DFT results

| Compound | Functional | Interface separation energy [J/m^2] | Shortest nearest-neighbour distance across the interface [Å] | Work function difference (PtGe minus Au) [eV] |
|---|---|---|---|---|
| fcc Au(111) with an orthorhombic PtGe(001) overlayer | r2SCAN+rVV10 | 2.00 | 2.42 | -0.527 |